Calculated properties

- bare Cu(111) versus methylated amorphous SiO2 (a model of SiOCH), with 2.8 Si-CH3 and 1.4 OH per nm², initial uptake of RuO4 after the inhibitor trichloro(propyl)silane (100 Pa; a layer with a one-molecule gap in each cell wherever it stays), precursor at 10 Pa: transition-state theory on r2SCAN+rVV10 (no better than guessing on published processes) (remark: this method missed its lab check on sticking probabilities; first steps on ideal surfaces, not a film's selectivity; one patch of a glass that a learned potential made; the slab may have a lower form; this approach missed its lab check on selectivity; uptake on Cu(111) may be too high; uptake on SiOCH may be too low) log10 of the ratio of the uptake rate on Cu(111) to that on SiOCH at 150 °C 13.2, log10 of the ratio of the uptake rate on Cu(111) to that on SiOCH at 250 °C 11.5